| Formula | Symmetry | Method | RPA–DFT formation energy discrepancy [eV/atom] |
|---|---|---|---|
| Bi2NaTl | P4/mmm, tetragonal | derived from VASP (r²SCAN) and from the RPA on formation and cohesion (on r²SCAN's orbitals) | 0.008 |
| CaIn2Ni | Cmcm, orthorhombic | derived from VASP (r²SCAN) and from the RPA on formation and cohesion (on r²SCAN's orbitals) | 0.073 |
| Au7Pd5 | C2/m, monoclinic | derived from our DFT code (r²SCAN) and from the RPA on formation and cohesion (on r²SCAN's orbitals) | 0.018 |
| C2TaZr | R-3m, rhombohedral | derived from VASP (r²SCAN) and from the RPA on formation and cohesion (on r²SCAN's orbitals) | 0.038 |
| Hf2N | P42/mnm | derived from our DFT code (r²SCAN) and from the RPA on formation and cohesion (on r²SCAN's orbitals) | 0.128 |
| rock-salt ScSe | Fm-3m, cubic | derived from ABINIT (r²SCAN) and from the RPA on formation and cohesion (on r²SCAN's orbitals) | 0.055 |
| AuPd | R-3m, rhombohedral | derived from our DFT code (r²SCAN) and from the RPA on formation and cohesion (on r²SCAN's orbitals) | 0.004 |
| B2RuV2 | Cmmm, orthorhombic | derived from VASP (r²SCAN) and from the RPA on formation and cohesion (on r²SCAN's orbitals) | 0.06 |
| C6HfNb5 | C2/m, monoclinic | derived from our DFT code (r²SCAN) and from the RPA on formation and cohesion (on r²SCAN's orbitals) | 0.022 |